elementary step HCHO* → CH2* + O* on the Ir(111) surface precovered by 2.5 Me-amd nm⁻², 1.61 nm² cell, Me-amd: N,N'-dimethylacetamidinate; r2SCAN+rVV10//rev-vdW-DF2 (remark: the same calculation in rev-vdW-DF2 missed its lab check on clean surfaces' barriers; the clean surface's value is doubtful; the clean surface's cell may differ in width); transition-state destabilisation relative to the clean surface, both energies referenced to the gas (positive = less stable): 0.11 eV